Calculated properties

Q: What does rev-vdW-DF2 give for Co(CO)3(NO) on Co/Si-terminated CoSi(100) with 4.3 preadsorbed I atoms/nm² (slab area 1.17 × 10⁻¹⁴ cm² per cell) (remark: the surface itself rearranges; an adsorbed state may be short-lived)?
A: The shortest O–Co bond length between adsorbate and surface is 2.03 Å, the maximum Co-C bond length within the adsorbate is 2.23 Å, the maximum C-O bond length within the adsorbate is 1.17 Å, the intra-adsorbate Co–N bond length is 1.94 Å and the intra-adsorbate N–O bond length is 1.56 Å.